First-principles data

Ca2AgAu4Ga3 in P-4m2 was studied in r2SCAN, where its density of states at the Fermi level equals 0.39 per eV per atom. the Pd-Ag-Au compound Pd3Ag4Au4 in Immm, #71 was studied in r2SCAN, where its density of states at the Fermi level equals 0.28 per eV per atom. the Ti-Ta-Fe compound TiTaFe2 in P4/mmm, #123 was studied in r2SCAN, where its density of states at the Fermi level equals 0.53 per eV per atom. Within r2SCAN, the Mg-Hf-Pt compound MgHfPt in Pnma, #62 is found to have a density of states at the Fermi level of 0.44 per eV per atom. Within r2SCAN, the Sr-Cu-Al compound SrCu2Al in R3m, #160 is found to have a density of states at the Fermi level of 0.43 per eV per atom. Mg6GaBi in Amm2 was studied in r2SCAN, where its density of states at the Fermi level equals 0.30 per eV per atom. Within r2SCAN, Mg3AuGa3 in C2/m is found to have a density of states at the Fermi level of 0.27 per eV per atom. the Ru-Zn-Sn compound Ru2ZnSn in Fm-3m, #225 was studied in r2SCAN, where its density of states at the Fermi level equals 0.86 per eV per atom. CuCo5Te8 in F-43m was studied in r2SCAN, where its density of states at the Fermi level equals 0.25 per eV per atom. Within r2SCAN, CuSnP2 (copper tin phosphide) in I-42d, #122 is found to have a density of states at the Fermi level of 0.55 per eV per atom. Within r2SCAN, the Y-Mn-In compound Y4MnIn in C2/m, #12 is found to have a density of states at the Fermi level of 0.72 per eV per atom. Within r2SCAN, Zr4PN2S in P-6m2 is found to have a density of states at the Fermi level of 0.40 per eV per atom. the Ta-W compound Ta3W2 in I4/mmm, #139 was studied in r2SCAN, where its density of states at the Fermi level equals 0.86 per eV per atom. Ca2PdAu3Zn4 in P-4m2 was studied in r2SCAN, where its density of states at the Fermi level equals 0.39 per eV per atom. Within r2SCAN, FeNi2InN (iron nickel indium nitride) in P4/mmm, #123 is found to have a density of states at the Fermi level of 0.20 per eV per atom. Within r2SCAN, MgRh4Ge6 in I-42m is found to have a density of states at the Fermi level of 0.14 per eV per atom. Within r2SCAN, the Ba-Rh-Pd-In compound Ba8RhPd2In in P2/m, #10 is found to have a density of states at the Fermi level of 0.56 per eV per atom. Within r2SCAN, the Y-Au-Ga-Al compound YAu4GaAl2 in R-3m, #166 is found to have a density of states at the Fermi level of 0.29 per eV per atom. Y2Rh5AlB2 (yttrium rhodium aluminum boride) in P4/mbm, #127 was studied in r2SCAN, where its density of states at the Fermi level equals 0.27 per eV per atom. Within r2SCAN, Sc8C4N in R-3m, #166 is found to have a density of states at the Fermi level of 0.21 per eV per atom. Within r2SCAN, the Zr-V-Ga compound Zr4VGa3 in I4/mcm, #140 is found to have a density of states at the Fermi level of 0.55 per eV per atom. Within r2SCAN+rVV10, AuLa4AsSe2 in P2/m, #10 is found to have a density of states at the Fermi level of 0.69 per eV per atom. the Zr-Pd-Cu compound Zr2Pd3Cu2 in C2/m, #12 was studied in r2SCAN, where its density of states at the Fermi level equals 0.42 per eV per atom. Ba2Pd3SnSb4 in P-4m2 was studied in r2SCAN+rVV10, where its density of states at the Fermi level equals 0.33 per eV per atom.